Calculations on ordered Mg<sub>0.5</sub>Hg<sub>0.5</sub>Se (Pmn2<sub>1</sub>) with DFT-r2SCAN yield a unit-cell edge length a of 4.303 Å, a cell length b of 8.539 Å, a c-axis lattice parameter of 6.060 Å, a theoretical density of 5.710 g/cm³, a mean nearest-neighbour distance of 2.598 Å and an average distance d<sub>avg</sub> from Se to the 4 nearest atoms of 2.626 Å.